Computed values

compound & symmetry & method & result \\
\hline
Ba6Bi3O & Cmc21 & r2SCAN+rVV10 & Fermi-level density of states 0.28 per eV per atom \\
Sr5Pd2Ge & I4/mcm & r²SCAN & saturation magnetization 0.017 T; P(EF) 15 % \\